First-principles data

Within PBE+D3(BJ), As substituting for S in MgSnSTe (R3m) (1 in 13) (remark: doubtful: it includes the strain energy of another functional's geometry) is found to have a substitution energy of 1.4 eV.